Computed values

Crystal	Space group	System	Theory	Remark	Total magnetic moment per atom [μB per atom]	observed
Pt7Ni	Fm-3m, no. 225	-	LDA	doubtful	0.19	-
LaEr2Ga	P4/mmm, no. 123	-	r²SCAN+SOC	-	1.46	-
ScCo4Zn	F-43m	+4.5% uniaxial strain along [111], other dimensions held	r2SCAN	-	0.99	-
PbRuTeO6	P312, no. 149	(0001) biaxial strain, ε = -1%	LDA	-	0.22	-
HfCoNiSi2	I-4m2, no. 119	-	rVV10	-	0.16	-
MnCo2CuN	P4/mmm, no. 123	-	r2SCAN	-	1.32	-
FeB	Cmcm	+2.4% biaxial strain in the (001) plane, other dimensions held	HSE06	doubtful: the cells may be in different spin or electronic states, so their differences needn't come from the stated change	1.44	unstrained FeB (Pnma): saturation moment per atom 0.56 μB (extrapolated to 0 K)
CsErS2	R-3m, no. 166	(0001) biaxial strain, ε = -2.4%	HSE06	-	0.75	-